1. monoclinic Hf₃TaS₃Se₅ (space group Pm), ultrathin sheet, N = 2 layers: vdW-DF-cx WF 5.24 eV
2. (001) orthorhombic TaNb₂C₃ surface (space group Immm), t_film = 4.8 Å: PBEsol WF 3.88 eV